Calculated properties

Q: What does EAM (force field) give for Fe₂Co₃Cu₃ [P4mm]?
A: The average volume per atom is 12 Å3/atom.

Q: What does WC give for PdNi [R-3m]?
A: The average volume per atom is 13 Å3/atom.

Task: estimate the LDA result for CrPtS₄ [P2/m] (remark: doubtful: it includes the strain energy of another functional's geometry).
Answer: E_f -0.5 eV atom⁻¹

Task: estimate the PBE result for Ag₄SbAs [P4mm] (+3% uniaxial strain along [100], other dimensions held).
Answer: DOS within ~0.2 eV of E_F 0.432 states/eV per atom, strain energy 4.414 meV atom⁻¹ and uniaxial stress (tension positive) 2.389 GPa